oxygen-vacancy–nitrogen complex near the interface of an amorphous SiO2 film on amorphous InGaZnO4, d_int = 1.3 Å (in a-InGaZnO4, from interface #1)
functional: HSE06
remark: one site in one model; the passivant doesn't stay bonded at the defect; this method missed its lab check
a_iso (14N, atom with the most spin, q = +4): 19.1 MHz

an O vacancy with added N near the interface of amorphous Al2O3 on amorphous InGaZn4O7, 0.2 Å into the amorphous InGaZn4O7 from interface 2
functional: HSE06
remark: one site in one model; this method missed its lab check
a_iso (14N, atom with the most spin, q = +2): 32.4 MHz

near-interface N_O in an a-HfO2/a-InGaZn4O7 stack, layer: amorphous InGaZn4O7, distance from interface 2: 4.0 Å, bonded atoms: 1 Ga + 2 Zn
functional: HSE06
remark: one site in one model; this method missed its lab check
a_iso (14N, atom with the most spin, q = 0): 29.2 MHz

N on O's site with added F near the interface of amorphous Al2O3 on amorphous InGaZnO4, 0.2 Å into the amorphous InGaZnO4 from interface 1
functional: HSE06
remark: one site in one model; its depth differs with its charge; this method missed its lab check
a_iso (14N, atom with the most spin, q = +5): 135.1 MHz

a Ga vacancy near the interface of Si3N4 on the polar faces of Al0.25Ga0.75N, 3.2 Å into the Al0.25Ga0.75N from interface 1, the metal face, (0001), of Al0.25Ga0.75N against Si3N4, at a site bonded to 4 N
functional: HSE06
remark: one site in one model; this method missed its lab check
a_iso (14N, atom with the most spin, q = -2): 38.1 MHz

V_Ga near the interface of SiO2 on polar Al0.25Ga0.75N surfaces, 3.9 Å into Al0.25Ga0.75N from interface 2, N-polarity (000-1) face of Al0.25Ga0.75N touching SiO2, 4 bonds to N
functional: HSE06
remark: one site in one model; this method missed its lab check
a_iso (14N, atom with the most spin, q = 0): 12.1 MHz

O vacancy with added NH near the interface of SiO2 on the polar faces of GaN, 0.7 Å into amorphous SiO2 from interface 1 (Ga face, (0001), of GaN)
functional: HSE06
remark: one site in one model; this method missed its lab check
a_iso (14N, atom with the most spin, q = +1): 31.7 MHz

O vacancy with 2 N in place of 2 O beside it near the interface of amorphous HfO2 on monolayer WSe2, d_int = 2.0 Å (in a-HfO2, from interface #1)
functional: HSE06+D3(BJ)
remark: one site in one model; the defect moves or rebonds away from this site; this method missed its lab check
a_iso (14N, atom with the most spin, q = +1): 15.2 MHz